First-principles data

Au4C3 in R-3m was studied in PET-OMat-S (machine-learned potential) (remark: doubtful: it relaxed to a cell whose proportions differ from the given one's by over 8%), where its V/N equals 15.6 A^3/atom.
Within r2SCAN meta-GGA, orthorhombic TiSiO4 in Cmmm (+1% equibiaxial strain in (001)) is found to have a V/N of 9.2 A^3/atom.